First-principles data

When Pd7La3Ge4 (C2/m) is calculated with DFT (r2SCAN), the real part of the dielectric function at 633 nm is 3.1 and the ε″(633 nm) is 17.
When Sn2Pt3PdLa2 (P3m1) is calculated with DFT (r2SCAN), the real part of the dielectric function at 633 nm is -0.93 and the ε″(633 nm) is 8.5.
We ran DFT (r2SCAN) on Au6YSi2 (P4/mmm) and found that its real part of the dielectric function at 633 nm is -6.3 and its ε″(633 nm) is 14.
We ran DFT (r2SCAN) on Y4SnAsS2 (Imma) and found that its real part of the dielectric function at 633 nm is 5.0 and its ε″(633 nm) is 8.2.
We ran DFT (r2SCAN) on MgHfRhIn (P4mm) and found that its real part of the dielectric function at 633 nm is 0.67 and its ε″(633 nm) is 30.
When Sc4ZrP5 (Immm) is calculated with DFT (r2SCAN), the real part of the dielectric function at 633 nm is 9.5 and the ε″(633 nm) is 12.
When Bi2SnCa4 (C2/m) is calculated with r2SCAN+rVV10, the real part of the dielectric function at 633 nm is 12 and the ε″(633 nm) is 7.4.
When SrC8 (Fddd) is calculated with DFT (r2SCAN), the real part of the dielectric function at 633 nm is -6.1 and the ε″(633 nm) is 2.9.
When Sc6Ga2CO (Fm-3m) is calculated with DFT (r2SCAN), the real part of the dielectric function at 633 nm is 8.9 and the ε″(633 nm) is 25.
We ran DFT (r2SCAN) on Rh3Sr2Ge (R-3m) and found that its real part of the dielectric function at 633 nm is -4.3 and its ε″(633 nm) is 20.
We ran DFT (r2SCAN) on SnIn4Mg3 (C2/m) and found that its real part of the dielectric function at 633 nm is -26 and its ε″(633 nm) is 14.
When Al3Au8Sr3 (C2/m) is calculated with DFT (r2SCAN), the real part of the dielectric function at 633 nm is -10 and the ε″(633 nm) is 14.
We ran DFT (r2SCAN) on Zn4PdNi2 (I4/mmm) and found that its real part of the dielectric function at 633 nm is -10 and its ε″(633 nm) is 15.
We ran DFT (r2SCAN) on Ga4Ag5Mg2 (Immm) and found that its real part of the dielectric function at 633 nm is -13 and its ε″(633 nm) is 24.
When WNiIr2 (I4/mmm) is calculated with DFT (r2SCAN), the real part of the dielectric function at 633 nm is 9.2 and the ε″(633 nm) is 28.
When ZrSi2 (Cmmm) is calculated with DFT (r2SCAN), the real part of the dielectric function at 633 nm is 3.8 and the ε″(633 nm) is 24.